Simulation summary

Formula; Theory; d_min(adatom–Co) at the saddle point of the lowest-energy hopping path [Å]; Height h at the TS of the most favorable hop, above the top atom of the clean surface [Å]; q_Bader at the saddle point of the easiest hop [e]; Magnitude of the adatom's Hirshfeld magnetic moment (spin only) at the easiest hop's transition state [μB]
single O atom adsorbed on Co(0001); RPBE; 1.81; 1.27; -0.94; 0.25